Computed values

compound	symmetry	case	functional	remark	result
Nb3Sb2Te5	#217	point defect Sn_Sb, 1 in every 8 substituted	optB86b-vdW	doubtful	net spin moment of the cell 0.488 μB; largest spin moment on one atom 0.065 μB
P	Amm2	neutral P vacancy (site 3 of 4), 24-atom cell	r²SCAN+rVV10	-	net spin moment of the cell 1 μB; largest spin moment on one atom 0.282 μB
BaMgAsH	P4/nmm	neutral H interstitial, 32-atom cell	TASK	-	net spin moment of the cell 1 μB; largest spin moment on one atom 0.196 μB
Sr4GeTeI2	#10	neutral point defect Ge_I (site 1 of 2), supercell size: 32 atoms	HSE06	doubtful	net spin moment of the cell 3 μB
PbVAsO6	P312	neutral O vacancy, 27-atom cell	LDA+U	-	net spin moment of the cell 1.998 μB; largest spin moment on one atom 0.964 μB
GaP (gallium monophosphide)	-	point defect W_Ga, 1 in every 16 substituted	r²SCAN+D3(BJ)	-	net spin moment of the cell 1 μB; largest spin moment on one atom 0.540 μB
AgInGa4Te8	C2	Cd substituting for Ga (site 2 of 3), 25% Cd	PBEsol	doubtful	net spin moment of the cell 0.390 μB; largest spin moment on one atom 0.057 μB
KBa2TlI6	#146	point defect Na_Ba (site 1 of 2), 1 in every 8 substituted	LDA	doubtful: the moment doesn't fit the electron count, so bands are partly filled on this k-mesh	net spin moment of the cell 0.824 μB; largest spin moment on one atom 0.120 μB
MnBi2GeS6	#146	point defect Cd_Bi (site 1 of 2), 1 in every 6 substituted	PBEsol	not the ground state; doubtful: the moment doesn't fit the electron count, so bands are partly filled on this k-mesh	net spin moment of the cell 8.875 μB; largest spin moment on one atom 2.721 μB
AuAgF6	#149	point defect O_F, 1 in every 18 substituted	r²SCAN	-	net spin moment of the cell 1 μB; largest spin moment on one atom 0.539 μB
CsLiHgTe2	#119	point defect Mn_Li, 1 in every 5 substituted	PBEsol	doubtful: the moment doesn't fit the electron count, so bands are partly filled on this k-mesh	net spin moment of the cell 4.907 μB; largest spin moment on one atom 4.245 μB
ZnSi3O7	Cc	neutral Zn vacancy, 44-atom cell	r²SCAN	-	net spin moment of the cell 2 μB; largest spin moment on one atom 0.693 μB
MoTe2 (molybdenum(IV) telluride)	#187	point defect Sc_Mo (site 2 of 3), 1 in every 12 substituted	rVV10	doubtful: the moment doesn't fit the electron count, so bands are partly filled on this k-mesh	net spin moment of the cell 1.756 μB; largest spin moment on one atom 0.552 μB
TiSn2PtSe8	#156	neutral point defect Vac_Sn (site 2 of 2), supercell size: 36 atoms	r²SCAN	doubtful: the moment doesn't fit the electron count, so bands are partly filled on this k-mesh	net spin moment of the cell 1.375 μB; largest spin moment on one atom 0.286 μB
CoAg2Cu	#156	point defect Pd_Cu (next to 3 Ag and 9 Cu), Pd doping level: 11.1%	r²SCAN	-	net spin moment of the cell 17.75 μB; largest spin moment on one atom 2.106 μB
CuCNS	P63mc	Bi substituting for S, 1 in 8	r²SCAN	doubtful	net spin moment of the cell 0.188 μB; largest spin moment on one atom 0.021 μB